Calculated properties

Task: estimate the RPBE result for CH₃ on Ru(0001) precovered with 0.25 ML O in hcp sites, (2×2) cell (coverage 0.99 per nm², intact).
Answer: min. d(C–Ru), adsorbate C to surface Ru 2.33 Å